First-principles data

Within hybrid DFT (HSE06), AsIn4P2Sb (#82) is found to have a calculated band gap of 0.70 eV.